1. CoNiSi2 in P21/m, 1 + 1 superlattice: LDA (VWN) DOS within ~0.4 eV of EF 0.367 states/eV per atom
2. ordered InSe0.5S0.5 in No. 123, superlattice with a 3 + 3 repeat: DFT (PBEsol) atomic volume 23.2 Å³ per atom
3. ordered TaAs0.5P0.5 in No. 25, superlattice with a 2 + 2 repeat: PET-OMat-S (machine-learned potential) arithmetic mean of the Voigt and Reuss shear moduli 104.0 GPa, Young's modulus (Voigt–Reuss–Hill average) 263.9 GPa, νH 0.268, vL (polycrystal) 5.326 km s⁻¹, S-wave velocity of the polycrystalline material 2.996 km s⁻¹, θD^el 387.9 K
4. ScCu2 in No. 74: DFT (r2SCAN) DOS within ~0.4 eV of EF 0.643 states/eV per atom
5. Nb2V2CrMoAl2 in No. 6, superlattice with a 1 + 1 repeat: DFT (r2SCAN) (remark: doubtful: the average over energy may be far from the value at the Fermi level itself, and can even change the other way) DOS within ~0.4 eV of EF 0.929 states/eV per atom
6. ordered AlSb0.5As0.5 in No. 187, superlattice with a 3 + 3 repeat: DFT (r2SCAN) ρ 5.021 g cm⁻³, mean nearest-neighbour distance 2.708 Å, lattice parameter a 3.849 Å, c 19.38 Å, average distance from As to its 6 nearest neighbors 2.661 Å, average distance from Sb to its 6 nearest neighbors 2.840 Å
7. TiZnMg2 in No. 123: RPA@r²SCAN (remark: doubtful: it includes the strain energy of another functional's geometry) ΔHf 0.02 eV per atom
8. ordered Ba2SbAs0.5P0.5Sn in No. 6, superlattice with a 1 + 1 repeat: hybrid DFT (HSE06) calculated band gap 0.21 eV
9. Nb2Co3Ge in P63/mmc: DFT (r2SCAN) ΔHf -0.23 eV per atom
10. La2Rh2B2CN in P4mm, 1 + 1 superlattice: PET-OMAD-S (machine-learned potential) arithmetic mean of the Voigt and Reuss shear moduli 31.61 GPa, Young's modulus (Voigt–Reuss–Hill average) 88.81 GPa, frequency of the highest optical mode at Γ in the computed cell 1022 cm^-1, νH 0.405
11. ordered Mg0.5Zn0.5CN2 in No. 166, superlattice with a 1 + 1 repeat: hybrid DFT (HSE06) ρ 3.248 g cm⁻³, mean nearest-neighbour distance 1.465 Å, lattice parameter a 3.270 Å, c 28.11 Å, average distance from Mg to its 6 nearest neighbors 2.198 Å, average distance from Zn to its 6 nearest neighbors 2.193 Å
12. ordered Mg0.5Cd0.5Se in No. 122: rSCAN orientationally averaged effective hole mass (harmonic average) 0.420 m_0
13. M-fergusonite LuNbO4: DFT (r2SCAN) atomic volume 11.9 Å³ per atom
14. NaLaNiCuAs2 in No. 187, superlattice with a 2 + 2 repeat: hybrid DFT (HSE06) ΔHf -0.75 eV per atom
15. ordered Zr0.5Ti0.5MnCoGa in No. 115, superlattice with a 1 + 1 repeat: MACE-MPA-0 (machine-learned potential) atomic volume 13.6 Å³ per atom
16. 2H-SnS2 in No. 164: HSE06+D3 calculated band gap 2.51 eV [observed: band gap = 2.22 eV (single crystal, n-type, grown by chlorine vapor transport)]
17. 1T-PdSe2: HSE06+D3(BJ) DOS within ~0.4 eV of EF 0.293 states/eV per atom, arithmetic mean of the Voigt and Reuss shear moduli 37.18 GPa, Young's modulus (Voigt–Reuss–Hill average) 97.19 GPa, stiffness matrix element C11 177.4 GPa, stiffness matrix element C12 69.51 GPa, stiffness matrix element C13 56.92 GPa
18. O1-NiO2 in P-3m1: hybrid DFT (HSE06) calculated band gap 2.38 eV
19. HfFe2Al in No. 225: DFT (r2SCAN) ΔHf -0.19 eV per atom
20. Co2Cu in No. 139: DFT (PBEsol) ΔHf 0.12 eV per atom
21. rock-salt CdTe: TPSS optical reflectance for 589 nm light 43.25 %, refractive index at 589 nm 4.555, 589 nm extinction coefficient 1.116, refractive index at 193 nm 1.652, 193 nm extinction coefficient 2.087 [observed: CdTe (F-43m): refractive index = 2.75 (below the absorption edge)]
22. Po3Bi2, sheet: r²SCAN+D3(BJ) ionization potential (IP) 5.06 eV
23. Ti2Au in I4/mmm: r²SCAN+rVV10 DOS within ~0.4 eV of EF 0.694 states/eV per atom
24. K2AlRhSeS3 in No. 8, superlattice with a 1 + 1 repeat: DFT (PBEsol) K0 61 GPa
25. TlKS in No. 62: DFT (PBEsol) atomic volume 29.0 Å³ per atom
26. Pt2Cu3Au3 in No. 13, superlattice with a 2 + 2 repeat: PET-OMAD-S (machine-learned potential) ΔHf -0.05 eV per atom
27. CdHgSn2Se2 in Pccm, 1 + 1 superlattice: DFT (PBEsol) (remark: doubtful) DOS within ~0.4 eV of EF 0.182 states/eV per atom
28. NiPt2Zn in No. 123: AM05 DOS within ~0.4 eV of EF 1.022 states/eV per atom
29. LaAmI6 in No. 174, superlattice with a 1 + 1 repeat: PBEsol+U (remark: doubtful: so small a gap may close between the k-points) calculated band gap 0.06 eV
30. Zn4SSeTe2 in I-4: hybrid DFT (HSE06) calculated band gap 2.27 eV
31. ordered CaCoSn0.5Si0.5 in No. 99, superlattice with a 1 + 1 repeat: MACE-MPA-0 (machine-learned potential) θD^el 320.7 K
32. In2Te in No. 12: DFT (r2SCAN) (remark: doubtful) atomic volume 30.8 Å³ per atom